{"formula": "intermetallic YTl3", "sg": "P63/mmc, hexagonal", "xc": "r²SCAN", "density ρ [g/cm3]": 10.92, "energy relative to the most stable decomposition products [meV per atom]": 64, "E_coh [eV/atom]": 2.83, "total density of states (TDOS) at E_F [per eV per atom]": 0.43}
{"formula": "La2O2Se", "sg": "I4/mmm", "xc": "GGA-PBE", "density ρ [g/cm3]": 6.18, "energy relative to the most stable decomposition products [meV per atom]": 13, "E_coh [eV/atom]": 6.55}